Ca₃RhBi₃ (Pmn2₁, no. 31) by r²SCAN+rVV10 → formation energy per atom -0.79 eV atom⁻¹
MgGa₂GeO₆ (Imma, no. 74) by r2SCAN → net spin moment 0.00 μ_B/atom